Computed values

Within rVV10, Sn6H12N3OP in R3m is found to have a formation energy of 0.22 eV per atom.